At the LAK on r2SCAN geometries level, an In atom (bonded to 6 O; 3.57 Å from the defect) at an O vacancy (charge 0; the missing O was bonded to 4 In; nearest metals In at 1.6 Å, In at 2.2 Å, In at 2.2 Å, In at 2.6 Å and In at 3.6 Å) in amorphous oxide of In and Ga in the atomic ratio 2:1 (remark: such values missed their lab check, which had only other elements; a learned potential made the glass) shows an indium-115 quadrupolar coupling C_Q of -147 MHz. At the r2SCAN + transition-state theory with a kT/h prefactor level, an O vacancy defect near the interface of an amorphous Al2O3 film with a β-Ga2O3(-201) substrate (6.0 Å into the β-Ga2O3 from interface 1, total charge +2, reaction: H in the O vacancy + H on a nearby anion → the vacancy + H2) (remark: one path at one site in one model; not checked against measurements) shows a log10 of the ZPE-corrected forward rate constant in s⁻¹ at 125 °C of 0.0, a log10 of the ZPE-corrected forward rate constant in s⁻¹ at 400 °C of 5.5, a base-10 logarithm of the reverse rate constant (s⁻¹) including zero-point energy at 125 °C of 6.1 and a base-10 logarithm of the reverse rate constant (s⁻¹) including zero-point energy at 400 °C of 9.1. At the RPBE//r2SCAN+rVV10 level, the etch step (*O)SiF3 + NF3(g) → *ONF2 + SiF4(g) (NF3 breaking the last Si-O back bond; once the site has reacted with 2 HF) on amorphous SiO2 with 4.1 F per nm² (at the Si that starts bonded to F at 1.56, F at 1.57, F at 1.57 and O at 1.60 Å, whose 1.60 Å bond breaks, 1.45 nm² cell) (remark: not checked against measurements; one patch of a glass that a learned potential made; one site of one small amorphous model; the surface is metastable, as it has a lower form) shows an adsorption energy of the pre-reaction complex (negative if exothermic) of 0.17 eV and an E_rxn (non-interacting products minus non-interacting reactants) of -0.61 eV. At the PBEsol level, polar orthorhombic ZrO2 with Ti substituting for 12.5% of the cations ((111) epitaxial film, biaxial strain of 0%, alloy modelled by one Zr28Ti4O64 SQS, spatially uniform switching via a tetragonal structure) (remark: the same calculation in r2SCAN+rVV10 missed its lab check; real films switch at far lower fields) shows a forward-switching intrinsic E_c, from the steepest gradient of the energy–polarization path of 8.2 MV/cm and an intrinsic coercive field from the maximum slope of the switching path, backward of 10.5 MV/cm.